Crystal	Symmetry	Theory	Remark	Result
CTe3Se	Cm, monoclinic	rev-vdW-DF2	-	mean density of states in a window of roughly ±0.2 eV centred on EF 0.279 states/eV per atom
Hg2ZnS2Se	I-4m2, tetragonal	MS2	doubtful: the gap is so narrow that the bands may be crossed or inverted	calculated minimum direct band gap 0.133 eV